(110) zinc-blende aluminum nitride surface
functional: DFT-r2SCAN
E_surf: 2.52 J m⁻²

(221) Ni5Os2 surface (space group C2/c), spin-unpolarized
functional: DFT-r2SCAN
E_surf: 2.70 J m⁻²

(100) Y4NCl5 surface (space group C2/m)
functional: r²SCAN+rVV10
E_surf: 0.30 J m⁻²

(11-24) BiCrTeO6 surface (space group P-31c)
functional: DFT-r2SCAN
E_surf: 1.06 J m⁻²

(110) terbium metal surface (space group Im-3m)
functional: DFT-r2SCAN
remark: perhaps lowered by a distortion
E_surf: 0.97 J m⁻²

(112) Zr2Ni2Cu surface (space group Immm), spin-unpolarized
functional: DFT-r2SCAN
E_surf: 1.88 J m⁻²

Na2ZnIn3 (space group Cm), (11-2) surface
functional: DFT-r2SCAN
remark: perhaps lowered by a distortion
E_surf: 0.49 J m⁻²

(114) CuIn3Sb2Te2 surface (space group P-4m2)
functional: DFT-r2SCAN
E_surf: 0.38 J m⁻²

(20-21) V4AlGeC2 surface (space group P-6m2)
functional: DFT-r2SCAN
E_surf: 2.21 J m⁻²

α-PbO2-type SnO2 (space group Pbcn), (111) surface
functional: DFT-r2SCAN
E_surf: 1.52 J m⁻²

(310) Ti3PbC surface (space group Pm-3m)
functional: DFT (LDA)
E_surf: 2.15 J m⁻²

BaIn2Ge2 (space group P-3m1), (10-11) surface
functional: r²SCAN+rVV10
E_surf: 0.57 J m⁻²

(21-30) Ca2Pd6As3 surface (space group P-62m)
functional: DFT-r2SCAN
E_surf: 1.04 J m⁻²

Be2Sn2As3P (space group C2), (11-1) surface, another cut
functional: DFT-r2SCAN
E_surf: 0.88 J m⁻²

(30-31) delta-molybdenum mononitride surface (space group P6_3mc)
functional: DFT-r2SCAN
E_surf: 2.47 J m⁻²

(102) ThCr2Si2-type LaCo2P2 surface (space group I4/mmm)
functional: DFT-r2SCAN
E_surf: 1.28 J m⁻²

(11-2) Rh2Pt7 surface (space group C2/m)
functional: r²SCAN+rVV10
E_surf: 2.40 J m⁻²

(100) zinc telluride surface (space group F-43m)
functional: r²SCAN+rVV10
E_surf: 0.57 J m⁻²
expt.: ZnTe (F-43m): surface energy 0.56 J/m² ((110) face, fracture energy, fracture experiments)

Ho3S4 (space group Cmmm), (010) surface
functional: DFT-r2SCAN
E_surf: 0.65 J m⁻²

(0001) La2GdO3 surface (space group P-3m1)
functional: DFT-r2SCAN
E_surf: 1.01 J m⁻²

Nb3B4 (space group Immm), (114) surface
functional: DFT-r2SCAN
E_surf: 2.99 J m⁻²

(105) TlSn2Se3 surface (space group Immm)
functional: r²SCAN+rVV10
E_surf: 0.33 J m⁻²

(110) Zn5Te4Se surface (space group Imm2)
functional: r²SCAN+rVV10
E_surf: 0.61 J m⁻²

Sc4Zn (space group C2/m), (100) surface
functional: DFT-PBEsol
E_surf: 1.34 J m⁻²